When SnSeS (space group Imma) is calculated with PET-OMat-S (machine-learned potential), the mixing energy relative to SnS2 and SnSe2 in the Fd-3m structure is 5.455 meV/atom.
We ran DFT-LDA on Sn2Se3S (space group R-3m) (remark: doubtful: it includes the strain energy of another functional's geometry) and found that its mixing energy relative to SnS2 and SnSe2 in the Fd-3m structure is 1.797 meV/atom.